compound; symmetry; system; experimental value; theory; remark; theoretical VBM–CBM gap [eV]
HfWVTe6; P3m1; -; -; MN15-L; -; 0.0
MoFeIr2; P4/mmm; uniaxial strain ε = -2.4% along [001]; -; r2SCAN meta-GGA; -; 0.0
Na6CrFeSi2C2O14; Pm; shear strain of +0.75% between the [010] and [100] directions; -; MN12-SX; not the ground state; 4.2
ScIn3S6; R-3; -; -; HSE06 hybrid DFT; -; 2.1
TiMo4In; F-43m; -; -; PBEsol+DMFT; -; 0.0
ordered Si0.5Ge0.5; Pmma; -; Si0.5Ge0.5 (alloy, amorphous): optical gap = 1.45 eV (film, hydrogenated a-Si,Ge:H, about 50 at.% Ge, glow discharge, Tauc plot); r2SCAN meta-GGA; -; 0.6
Zn2NF; I41/amd; -; Zn2NF (phase not stated): band gap = 2.8 eV; r²SCANh; -; 1.4
Fe5Ni6Ga; C2/m; -; -; GGA-PBEsol; -; 0.0